Simulation summary

zinc-blende InP (110) (F-43m), 12.5 Å thick film | HSE06@PBE | computed lowest direct bandgap: 1.785 eV; vs expt.: bulk InP (zincblende, F-43m): band gap 1.34 eV (300 K, direct)